Computed values

hybrid DFT (HSE06) run on V_O near the SiO₂/Si(111) interface, distance to interface 1 = 1.9 Å, in a-SiO₂, Si coordination number 2 (remark: one site in one model; shallow levels aren't counted) finished: charge state of lowest formation energy over the whole Si band gap = 0.00 e